A sheet of SnMgO2 (-1% biaxial strain in its plane) was studied in r²SCAN, where its electron affinity equals 2.90 eV.

Within GGA-PBE, a nanosheet of ordered SnSe0.5Te0.5 is found to have an electron affinity of 3.34 eV.

Within HSE06@PBE, a nanosheet of Sn2AsPCl2 (remark: doubtful) is found to have an electron affinity of 3.87 eV.

Within TPSS, a sheet of ZrPtS2Se2 (remark: doubtful) is found to have an electron affinity of 4.78 eV.

Within GGA-PBEsol, a nanosheet of HfZrSeS3O2 (-1% in-plane biaxial strain) (remark: doubtful) is found to have an electron affinity of 4.40 eV.

A nanosheet of WMo2S6 was studied in SCAN, where its electron affinity equals 4.15 eV.

Within HSE, a nanosheet of WSSe (+2% in-plane biaxial strain) (remark: doubtful: the step to a band edge, which was taken from another method's bands, may not hold here) is found to have an electron affinity of 4.13 eV.

A nanosheet of SnPbSSe was studied in GGA-PBE (remark: doubtful), where its electron affinity equals 2.71 eV.

Within HSE06@PBE, a nanosheet of InTe (indium(II) telluride) is found to have an electron affinity of 3.50 eV.

Within HSE, a nanosheet of MoS2 (moly disulfide) (-1.6% in-plane biaxial strain) is found to have an electron affinity of 3.82 eV.

Within LDA, a nanosheet of ScTeCl (uniaxial ε = +2% along the shortest lattice translation) is found to have an electron affinity of 5.08 eV.

Within GGA-PBE, a nanosheet of ZrSSe is found to have an electron affinity of 5.18 eV.

A nanosheet of Al3Se2S was studied in GGA-PBEsol, where its electron affinity equals 4.03 eV.

A sheet of HfPt2SSe5 (+1% uniaxial strain along a shortest lattice vector) was studied in GGA-PBE (remark: doubtful), where its electron affinity equals 4.74 eV.

A nanosheet of ordered Mg0.5Cd0.5I1.25Cl0.75 (+4% in-plane biaxial strain) was studied in LAK, where its electron affinity equals 3.65 eV.

A nanosheet of ZrSe2 (zirconium(IV) selenide) (keeping the SnSe2 lattice) was studied in GGA-PBE, where its electron affinity equals 5.07 eV.

A sheet of Bi2Se3 was studied in r²SCAN, where its electron affinity equals 4.37 eV.

Within GGA-PBE, a nanosheet of MnP2GeS6 (keeping the MnP2GeSe6 lattice) is found to have an electron affinity of 4.64 eV.

Within r²SCAN, a nanosheet of MgSc2Se4 (magnesium scandium selenide) is found to have an electron affinity of 4.11 eV.

A sheet of GeBi2Te4 (+2% uniaxial strain along a shortest lattice vector, other dimensions held) was studied in GGA-PBE (remark: doubtful), where its electron affinity equals 4.46 eV.

A nanosheet of ZnCl2 (zinc(II) chloride) was studied in HSEsol, where its electron affinity equals 2.59 eV.

Within r²SCAN, a sheet of CaI2 is found to have an electron affinity of 2.66 eV.

A nanosheet of HfSn2S6 was studied in GGA-PBE, where its electron affinity equals 5.63 eV.

A nanosheet of MoSe2 (molybdenum(IV) selenide) (keeping the MoS2 lattice) was studied in GGA-PBEsol, where its electron affinity equals 3.82 eV.

A sheet of GeS (+0.5% biaxial strain in its plane) was studied in HSEsol, where its electron affinity equals 3.20 eV.

A nanosheet of ordered W0.5Mo0.5S2 (in-plane uniaxial ε = +3%, ⊥ shortest lattice translation) was studied in GGA-PBEsol, where its electron affinity equals 4.22 eV.

A nanosheet of WSe2 (tungsten(IV) selenide) was studied in r²SCAN, where its electron affinity equals 3.69 eV.

A nanosheet of ScBiSb2Se2Te4 (uniaxial ε = +3% along the shortest lattice translation) was studied in HSE (remark: doubtful), where its electron affinity equals 4.67 eV.

A nanosheet of ReNbS2Te2 was studied in GGA-PBEsol (remark: doubtful), where its electron affinity equals 3.62 eV.

Within revPBE, a nanosheet of YInTe2Cl2 (remark: doubtful) is found to have an electron affinity of 3.82 eV.

A nanosheet of V2O5 (divanadium pentoxide) (+0.75% in-plane biaxial strain) was studied in GGA-PBE, where its electron affinity equals 7.19 eV.

A sheet of GeSSe was studied in GGA-PBEsol (remark: doubtful), where its electron affinity equals 5.90 eV.